Formula; Symmetry; Case; Theory; Remark; Result
SrPt3Si2 (10-10); P63/mmc; d_slab = 7.2 Å; r²SCAN; -; WF 4.4 eV
CoNi6Cu; P4/mmm; -; PBEsol+DMFT; -; "largest lasting magnetic moment of any d shell in the paramagnetic regime 1.319 μ_B; largest instantaneous d-shell moment m_inst 1.760 μ_B"
FeRh2Al8; -; (001) surface slab, ca. 11 Å thick, in the ordered crystal's own setting, outermost Al sites occupied by Ga; HISS; -; "DOS near E_F (about ±0.2 eV) 0.217 states/eV per atom; maximum local spin moment 2.406 μ_B"
ZrIrRhIn; I-4m2; V_Rh^{×} center, supercell of 32 atoms; BEEF-vdW; -; DOS near E_F (about ±0.4 eV) 0.389 states/eV per atom
ordered MoVS3.5Se0.5; P3m1; Cr_Mo center (site 1 of 2), 1 out of 6; rVV10; -; "lattice parameter a 3.221 Å; length of lattice vector c 24.61 Å; doped-site bond distance d_avg, averaged over the 6 nearest neighbours 2.356 Å; relative change in volume per atom -0.810 %"
LiFeO3; Pnna; (100) surface, 4.8 Å film; r²SCAN; not the ground state; "mean NN distance 1.757 Å; film thickness (nucleus to nucleus) 4.072 Å; shortest interatomic distance 1.665 Å"
La3LuTe2SeS; Pm; -; PET-OMAD-S (machine-learned potential); -; volume per atom 28 Å³ per atom
ordered Sr3Al0.5Ga0.5O; Fm-3m; -; HSE12; -; volume per atom 27 Å³ per atom
ordered ScGa0.5Al0.5O3; R-3; -; SevenNet-0 (machine-learned potential); -; "elastic stiffness constant C44 68.56 GPa; Γ-point frequency of the computational cell's topmost phonon branch 668.4 cm-1; Poisson's ratio from the Hill-averaged bulk and shear moduli 0.285; speed of sound (longitudinal, polycrystalline) 7.755 km/s; polycrystalline transverse sound velocity 4.252 km/s; θ_D from elastic constants 643.8 K"
Sr2Au2Sb; Immm; -; HISS; -; DOS near E_F (about ±0.4 eV) 0.404 states/eV per atom
RbAgHgSe2 (010); C2/m; d_slab = 4.4 Å; r²SCAN; -; "mean NN distance 2.651 Å; film thickness (nucleus to nucleus) 4.785 Å; shortest interatomic distance 2.460 Å"
TiWRh3Co3; P-4m2; neutral Rh-on-Ti antisite, 32-atom cell; r2SCAN+rVV10; -; DOS near E_F (about ±0.4 eV) 0.929 states/eV per atom
BaTaRuAs2; I-4m2; Si substituting for As, 1 in 10; r²SCAN; -; substitution energy E_sub 0.8 eV
Ge8SSe7; Cm; -; HSE; -; "calculated widest DOS gap near the Fermi level E_F 1.375 eV; calculated highest occupied to lowest unoccupied eigenvalue gap 1.375 eV"
hexagonal delafossite ScCuO2; -; scandium-site vanadium, 1 out of 8; r2SCAN+rVV10; -; total spin moment per cell 2 μ_B
MnP-type WP; Pnma; Ag_W center, 1 out of 16; HSE; -; substitution energy E_sub 2.4 eV
post-perovskite MgGeO3; Cmcm; -; r²SCAN; -; "lattice parameter a 2.810 Å; lattice parameter b 9.333 Å; length of lattice vector c 6.931 Å"
Sr2CdSb2; Cmc21; (110) surface, 9.1 Å film; r²SCAN; -; calculated smallest direct gap 1.074 eV
Zr2Si2TeSe; P4mm; S substituting for Se, 25% S; r²SCAN; doubtful: differences from other cells or methods may come from unequal k-meshes, smearings or other settings; DOS near E_F (about ±0.4 eV) 0.167 states/eV per atom
Ba2Lu2CuAgS6; Amm2; -; vdW-DF-cx; -; calculated energy gap 1.2 eV
MgZn2O3; P3m1; Ga_Zn center (site 4 of 4), 1 out of 16; HSE; doubtful: it includes the strain energy of another functional's geometry; substitution energy E_sub 0.3 eV
In6GaTe4Se3; Cm; Se_Te^{×} center (site 2 of 4), 42-atom supercell, referenced to the pure elements; LAK; doubtful: it includes the strain energy of another functional's geometry; ΔE_f -0.6 eV
La2ScTiO6 (010); P21/c; d_slab = 5.7 Å; r²SCAN; -; ionization potential 2.9 eV
TiMo5PtAl; Pmm2; V_Ti^{×} center, 32-atom supercell, referenced to the pure elements; HSE; doubtful: it includes the strain energy of another functional's geometry; ΔE_f 3.8 eV